First-principles data

With HSE06, we obtain for an Au_Cr (q = 0) center in AuInCr4S8 (gold indium chromium sulfide) in F-43m, #216 (28-atom supercell, referenced to the pure elements) (remark: doubtful: it includes the strain energy of another functional's geometry) a defect formation enthalpy ΔHf of 4.1 eV.
With HSE06, we obtain for a V_Sn (q = 0) center in Ti-Mo-Sn compound TiMoSn in I4/mmm, #139 (30-atom supercell, referenced to the pure elements) (remark: doubtful: it includes the strain energy of another functional's geometry) a defect formation enthalpy ΔHf of 1.6 eV.
Calculations on a Kr_i (q = 0) center in Fr2LiInCl6 (francium lithium indium chloride) in Fm-3m, #225 (40-atom supercell, referenced to the pure elements) with HSE06 (remark: doubtful: it includes the strain energy of another functional's geometry) yield a defect formation enthalpy ΔHf of 2.8 eV.
With mBEEF, we obtain for a neutral Ge-on-Pt antisite (site 3 of 3) in Pt5NiGe3 in Cm (27-atom cell, from the pure elements) (remark: doubtful: it includes the strain energy of another functional's geometry) a defect formation enthalpy ΔHf of 1.5 eV.
With SevenNet-0 (machine-learned potential), we obtain for a V_Li (q = 0) center in LiAgCl2 (lithium silver chloride) in I-42d, #122 (32-atom supercell, referenced to the pure elements) a defect formation enthalpy ΔHf of 3.5 eV.
With vdW-DF-cx, we obtain for a N_i (q = 0) center in Sr2PtPd3Si4 (strontium platinum palladium silicide) in C222, #21 (30-atom supercell, referenced to the pure elements) (remark: doubtful: it includes the strain energy of another functional's geometry) a defect formation enthalpy ΔHf of -0.1 eV.
Calculations on a Cu_i (q = 0) center in LaCu4AsP2 in P4/nmm, #129 (32-atom supercell, referenced to the pure elements) with PET-MAD-S 1.6 (machine-learned potential) yield a defect formation enthalpy ΔHf of 0.8 eV.
Calculations on a Vac_W (q = 0) center (site 1 of 2) in VW2TaS8 (vanadium tungsten tantalum sulfide) in P3m1, #156 (36-atom supercell, referenced to the pure elements) with PBEsol (remark: doubtful: it includes the strain energy of another functional's geometry) yield a defect formation enthalpy ΔHf of 5.9 eV.
Calculations on a Ga_Fe (q = 0) center in YFe2Ga2C (yttrium iron gallium carbide) in P4/mmm, #123 (24-atom supercell, referenced to the pure elements) with PBEsol yield a defect formation enthalpy ΔHf of 2.6 eV.
With r2SCAN, we obtain for a P_Ga (q = 0) center (site 2 of 3) in InGa5P4As2 in C222, #21 (24-atom supercell, referenced to the pure elements) a defect formation enthalpy ΔHf of 2.9 eV.
With LDA, we obtain for a V_Nb (q = 0) center (site 3 of 3) in Hf5Nb3CN7 in Pm, #6 (32-atom supercell, referenced to the pure elements) (remark: doubtful: it includes the strain energy of another functional's geometry) a defect formation enthalpy ΔHf of 1.5 eV.
Calculations on a Ca_Mg (q = 0) center in Ca-Mg compound Ca5Mg in P-62m, #189 (36-atom supercell, Ca-rich conditions) with r2SCAN+D3(BJ)-ATM (remark: doubtful: it includes the strain energy of another functional's geometry) yield a defect formation enthalpy ΔHf of 0.1 eV.
With optB86b-vdW, we obtain for a V_Si (q = 0) center (site 6 of 11) in Ge4Si11C in Pm, #6 (32-atom supercell, referenced to the pure elements) (remark: doubtful: it includes the strain energy of another functional's geometry) a defect formation enthalpy ΔHf of 1.4 eV.
Calculations on a V_In (q = 0) center (next to 6 In) in Ca-Pd-In compound CaPdIn4 in P2_1/m, #11 (24-atom supercell, referenced to the pure elements) with LDA (remark: doubtful: it includes the strain energy of another functional's geometry) yield a defect formation enthalpy ΔHf of 1.3 eV.
With r2SCAN, we obtain for a V_Au (q = 0) center in Pt-Au-Bi compound PtAuBi6 in C2/m, #12 (32-atom supercell, referenced to the pure elements) a defect formation enthalpy ΔHf of 0.5 eV.
With MACE-MPA-0 (machine-learned potential), we obtain for a Ba_Ca (q = 0) center in Ba-Sr-Ca compound Ba2SrCa in F-43m, #216 (32-atom supercell, referenced to the pure elements) a defect formation enthalpy ΔHf of 0.0 eV.
Calculations on a neutral Zr vacancy in ZrRuAu2 in P4/mmm (32-atom cell, from the pure elements) with rMS-RPBEl (remark: doubtful: it includes the strain energy of another functional's geometry) yield a defect formation enthalpy ΔHf of 4.4 eV.
Calculations on a Vac_V (q = 0) center (site 1 of 3) in V-Cr compound V5Cr in Cmmm, #65 (24-atom supercell, Cr-rich conditions) with r2SCAN yield a defect formation enthalpy ΔHf of 3.7 eV.
Calculations on a V_Al (q = 0) center (site 3 of 3) in Ti-Ag-Al compound Ti2AgAl3 in Amm2, #38 (36-atom supercell, referenced to the pure elements) with PBEsol yield a defect formation enthalpy ΔHf of 2.5 eV.
With PBEsol, we obtain for an O_i (q = 0) center in NaSrTa2O6 (sodium strontium tantalum oxide) in Cmmm, #65 (30-atom supercell, referenced to the pure elements) a defect formation enthalpy ΔHf of -0.9 eV.
With PBEsol, we obtain for a neutral Fe-on-Ni antisite (next to 8 Fe and 4 Ni) in Fe5Ni3 in Cmmm (32-atom cell, Ni-rich) a defect formation enthalpy ΔHf of 0.5 eV.
Calculations on a neutral Ba vacancy in Ba2Au4Ga3Sn in P-4m2 (30-atom cell, from the pure elements) with SOGGA11 (remark: doubtful: it includes the strain energy of another functional's geometry) yield a defect formation enthalpy ΔHf of 3.3 eV.
Calculations on a V_Br (q = 0) center in TaOCl2Br in C2/m, #12 (30-atom supercell, referenced to the pure elements) with HSE06+D3(BJ) (remark: doubtful: it includes the strain energy of another functional's geometry) yield a defect formation enthalpy ΔHf of 2.7 eV.
Calculations on a V_O (q = 0) center (6-fold site) in Sr6NbO8 (strontium niobium oxide) in Fm-3m, #225 (30-atom supercell, referenced to the pure elements) with PBEsol yield a defect formation enthalpy ΔHf of 6.7 eV.
Calculations on a V_Zn (q = 0) center (site 3 of 3) in Mg2CdZn3O6 (magnesium cadmium zinc oxide) in Pm, #6 (24-atom supercell, referenced to the pure elements) with PET-OMat-S (machine-learned potential) yield a defect formation enthalpy ΔHf of 5.6 eV.
With vdW-DF3-opt2, we obtain for a B_i (q = 0) center in Y-Pd-In-Al compound Y3PdIn2Al3 in P31m, #157 (27-atom supercell, referenced to the pure elements) (remark: doubtful: it includes the strain energy of another functional's geometry) a defect formation enthalpy ΔHf of 1.3 eV.
With PET-OMAD-S (machine-learned potential), we obtain for a neutral S vacancy (next to 4 Mo) in Chevrel-phase YMo6S8 in R-3 (30-atom cell, from the pure elements) a defect formation enthalpy ΔHf of 3.5 eV.
Calculations on a V_Pt (q = 0) center (site 6 of 7) in Pt-In compound Pt11In5 in P2/m, #10 (32-atom supercell, Pt-rich conditions) with PBEsol yield a defect formation enthalpy ΔHf of 1.1 eV.
Calculations on a Ca_Sr (q = 0) center (site 2 of 2) in Sr-Ca-Zn compound Sr3Ca4Zn in P4/mmm, #123 (32-atom supercell, referenced to the pure elements) with PET-MAD-S 1.6 (machine-learned potential) yield a defect formation enthalpy ΔHf of 0.0 eV.
With PBEsol, we obtain for a neutral Sr-on-In antisite (14-fold site) in SrIn5 in P6/mmm (36-atom cell, Sr-rich) (remark: doubtful) a defect formation enthalpy ΔHf of -1.4 eV.
With PBEsol, we obtain for a V_P (q = 0) center in GaP (gallium phosphide) in R-3m, #166 (28-atom supercell, P-rich conditions) a defect formation enthalpy ΔHf of 2.6 eV.
Calculations on a V_Ba (q = 0) center in BaSn2F5I in Pmma, #51 (36-atom supercell, referenced to the pure elements) with r2SCAN yield a defect formation enthalpy ΔHf of 9.3 eV.